DFT (PBEsol) gives SnHf3O8 [Pmm2, No. 25] (+2% uniaxial strain along [100]) a harmonic mean of the directional hole effective masses of 1.450 m₀.
GFN1-xTB (tight binding) gives GeSi2N4 [Pm, No. 6] (+1.5% uniaxial strain along [100], other dimensions held) a harmonic mean of the directional hole effective masses of 2.043 m₀, an energy difference ΔE with respect to the unstrained lattice of 2.211 meV/atom and an axial stress under uniaxial loading (tensile positive) of 3.979 GPa.
vdW-DF-C09 gives PbSnO2 [Cmc2_1, No. 36] a harmonic mean of the directional hole effective masses of 1.541 m₀.
DFT (PBEsol) gives ordered Sn0.25Ge0.25Si0.5O2 [Pmmm, No. 47] (+1% biaxial strain in the (001) plane) a harmonic mean of the directional hole effective masses of 1.446 m₀, an energy difference ΔE with respect to the unstrained lattice of 3.691 meV/atom and an average of the two in-plane principal stresses (tension taken as positive) of 6.673 GPa.
PW91 predicts that ZnHgCdSe3 [Imm2, No. 44] (remark: doubtful: the gap is so narrow that the bands may be inverted) has a harmonic mean of the directional hole effective masses of 0.071 m₀.
DFT (PBE) predicts that ordered Cd0.5Mg1.5SnO4 [Imm2, No. 44] (remark: doubtful) has a harmonic mean of the directional hole effective masses of 2.274 m₀.
mBJ predicts that ordered Cd0.5Zn0.5WO4 [P2, No. 3] (remark: doubtful) has a harmonic mean of the directional hole effective masses of 1.264 m₀.
DFT (PBE) gives Pb2HfZrO6 [R3m] (+1% uniaxial strain along [11-20]) (remark: doubtful) a harmonic mean of the directional hole effective masses of 0.746 m₀.
DFT (PBE) gives CuNbO3 [R-3c] (remark: doubtful) a harmonic mean of the directional hole effective masses of 3.511 m₀.
DFT (PBE) predicts that ZnPbMgS3 [Imm2, No. 44] has a harmonic mean of the directional hole effective masses of 0.333 m₀.
PBE+D3(BJ) gives SiO2 [P6_222, No. 180] (remark: doubtful) a harmonic mean of the directional hole effective masses of 2.977 m₀.
DFT (PBEsol) predicts that a sheet of CdSeMoO6 (+1.5% biaxial strain in its plane) has a harmonic mean of the directional hole effective masses of 2.391 m₀, an energy difference ΔE with respect to the unstrained lattice of 1.692 meV/atom and an average in-plane stress σ_2D (+ tensile, − compressive) of 1.912 N/m.
DFT (r2SCAN) predicts that ordered Mg0.75Cd0.25O [Pm-3m, No. 221] (on the lattice of Mg3NiO4) (remark: doubtful) has a harmonic mean of the directional hole effective masses of 0.561 m₀.
DFT (r2SCAN) predicts that InAgRb2Cl6 double perovskite (-1% biaxial strain in the (001) plane) (remark: doubtful) has a harmonic mean of the directional hole effective masses of 0.663 m₀.
DFT (PBEsol) gives ScInYGaN4 [P2/m] (remark: doubtful: the gap is so narrow that the bands may be inverted) a harmonic mean of the directional hole effective masses of 0.513 m₀.
DFT (r2SCAN) gives Mg2Sb3AsO12 [Cmm2, No. 35] a harmonic mean of the directional hole effective masses of 1.763 m₀, a G_VRH of 113.0 GPa, a polycrystalline Young's modulus (Hill) of 283.4 GPa, a polycrystalline Poisson's ratio ν (Hill average) of 0.254 and a v_L (polycrystal) of 7.656 km/s.
mBJ predicts that AlLiS2 [R-3m, No. 166] has a harmonic mean of the directional hole effective masses of 0.730 m₀.
PBE+D3(BJ) gives MoSSe [P-6m2, No. 187] (-1% uniaxial strain along [11-20]) a harmonic mean of the directional hole effective masses of 0.811 m₀, an energy difference ΔE with respect to the unstrained lattice of 1.271 meV/atom and an axial stress under uniaxial loading (tensile positive) of -2.048 GPa.
vdW-DF-cx gives VTa3O10 [Pm, No. 6] (+2.4% biaxial strain in the (001) plane) (remark: doubtful) a harmonic mean of the directional hole effective masses of 2.840 m₀.
PW91 gives ordered Ge0.9Si0.1 [R3m, No. 160] a harmonic mean of the directional hole effective masses of 0.063 m₀.
revPBE gives cubic TiPbO3 a harmonic mean of the directional hole effective masses of 0.474 m₀.
DFT (PBE) gives CsAu3O2 [P-3m1] a harmonic mean of the directional hole effective masses of 0.634 m₀.
DFT (PBE) predicts that GaAl3O6 [Cm] (+1% uniaxial strain along [100]) has a harmonic mean of the directional hole effective masses of 4.044 m₀, an energy difference ΔE with respect to the unstrained lattice of 0.470 meV/atom and an axial stress under uniaxial loading (tensile positive) of 1.724 GPa.
GFN1-xTB (tight binding) gives GeSi5N8 [Pm] (+0.8% biaxial strain in the (010) plane) a harmonic mean of the directional hole effective masses of 1.882 m₀, an energy difference ΔE with respect to the unstrained lattice of 1.769 meV/atom and an average of the two in-plane principal stresses (tension taken as positive) of 3.028 GPa.
rSCAN gives AlFeBi2O6 [R3, No. 146] (remark: doubtful) a harmonic mean of the directional hole effective masses of 2.017 m₀.
mBJ gives perovskite MgGeO3 (-3% uniaxial strain along [001]) a harmonic mean of the directional hole effective masses of 1.661 m₀.
rev-vdW-DF2 gives PAsO4 [Pnma, No. 62] (-1% biaxial strain in the (100) plane) (remark: doubtful) a harmonic mean of the directional hole effective masses of 4.215 m₀.
PBE+D3(BJ) gives W2Mo2S7Se [Pm] (-3% uniaxial strain along [010], other dimensions held) a harmonic mean of the directional hole effective masses of 0.769 m₀, an energy difference ΔE with respect to the unstrained lattice of 13.08 meV/atom and an axial stress under uniaxial loading (tensile positive) of -8.005 GPa.
DFT (PBEsol) gives Zn2CdSnO4 [Pm, No. 6] (remark: doubtful) a harmonic mean of the directional hole effective masses of 0.756 m₀.
r2SCAN+D4 gives Li3AsO4 [Pmn21] (+1.5% biaxial strain in the (001) plane, other dimensions held) a harmonic mean of the directional hole effective masses of 3.008 m₀.
DFT (r2SCAN) gives SnHfPb2O6 [Pmm2, No. 25] a harmonic mean of the directional hole effective masses of 0.655 m₀.
revTPSS predicts that Sc3BePS4 [P-43m, No. 215] has a harmonic mean of the directional hole effective masses of 1.135 m₀.